{"formula": "bixbyite In₂O₃", "sg": "Ia-3, cubic", "case": "Ag(In) defect, In site, CN = 6 (O), d_avg = 2.18 Å, M = 1 μB (q = +1), 0 μB (q = 0), metastable at q = 0", "xc": "DD-r2SCAN", "remark": "a lower electronic state was found; the host also self-traps holes; such values missed their lab check", "emission linewidth at 0 K for hole capture by the 0 charge state [eV]": 0.42}
{"formula": "reaction NiCp2* → Ni(cyclo[CCHCHCHCH])(Cp)* + H* on Ni/Si-terminated NiSi(010) (axes b < a < c)", "xc": "harmonic transition-state theory on rev-vdW-DF2", "remark": "this method missed its lab check on barriers; an adsorbate's ring lies on the surface, and has nearly left its metal", "log10 of the backward rate constant in site⁻¹ s⁻¹ at 300 °C and unit coverages": -8.9}
{"formula": "Ta diffusion along the Rh(111)/N-terminated TiN(111) coincidence interface", "case": "16:13 heterointerface supercell, azimuthal angle 13.9°, misfit strain of -0.4% and -0.4% accommodated in TiN", "xc": "RPBE", "remark": "the same calculation in r2SCAN missed its lab check; an idealized interface", "segregation energy relative to the most stable site in bulk Rh (negative = favourable) [eV]": -0.93}
{"formula": "Si₂N₂O", "sg": "Cmc2₁, orthorhombic", "case": "Sc(Si) defect, total magnetic moment 2 μB for q = +1 and 1 μB for q = 0", "xc": "DD-r2SCAN", "remark": "such values missed their lab check", "free-to-bound emission linewidth at 0 K (electron capture in charge state +1) [eV]": 0.70}
{"formula": "cubic Y₂O₃", "sg": "Ia-3, cubic", "case": "(N(O) + v(Y)) complex, q = -3, S = 1/2, 6-fold coordinated Y site with a mean O–Y distance of 2.28 Å, approximate C1 symmetry", "xc": "HSE06 hybrid DFT", "net spin magnetization summed over all N sites [electrons]": 0.91, "net spin magnetization summed over all O sites [electrons]": 0.08, "net spin magnetization summed over all Y sites [electrons]": 0.02}
{"formula": "4H-SiC", "sg": "P6₃mc, hexagonal", "case": "Ta(Si) defect, 4H polytype, charge 0, spin 1/2, on the quasi-cubic site of Si, about C1 symmetry, nucleus: Si with 4 C at 1.85 to 1.89 Å, 3.18 Å from the atom with the most spin, mean of 2 alike", "xc": "DD-PBE0 on HSE06 geometries", "remark": "not fully relaxed", "net unpaired spin inside the atomic Voronoi polyhedron [electrons]": 0.014}
{"formula": "partially F-exchanged Cl–Si(100)-(2×1), one Cl per dimer atom before 6.8 exchanges of Cl for F per nm²", "case": "one impact of a neutral 25 eV Ar atom, normal incidence at 0 K, aimed 0.1 Å off the highest Si, the path missing an F 1.5 Å above the top by 0.59 Å and a top-level Si by 0.10 Å, z measured downward from the host's highest atom, negative above it", "xc": "r2SCAN molecular dynamics", "remark": "one trajectory, not a mean", "E_kin,slab(t = 374.2 fs) [eV]": 6.63}
{"formula": "bare β-Ga2O3(010)", "case": "etch step *GaF + HF(g) → *GaF-F + H (on 1 O), where F is shared with Ga (HF splitting its H-F bond; once the site has reacted with 1 HF), 1.37 nm² cell", "xc": "rev-vdW-DF2//r2SCAN+rVV10", "remark": "not checked against measurements; a barrierless path may exist; a higher saddle may lie on the way; a lower path may exist; a surface atom is also pulled from its site; the molecule first splits at other atoms; the saddle covers only a later part of the step; the saddle covers only part of the step; the surface is metastable, as it has a lower form", "backward barrier [eV]": 0.15}